DFT results

With HSE06, we obtain for Al on Si's site next to interstitial Fe in diamond cubic Si (space group Fd-3m) (charge +1, spin 2, about Cs symmetry, nucleus: Si with 3 Si at 2.35 to 2.36 Å, 1 Al at 2.46 Å and 1 Fe at 2.80 Å, 2.8 Å from the atom with the most spin) (remark: the isotropic part lacks core polarization) an isotropic ²⁹Si hyperfine coupling a of -9.45 MHz and an axial ²⁹Si hyperfine coupling b (A∥ = a + 2b) of -0.93 MHz.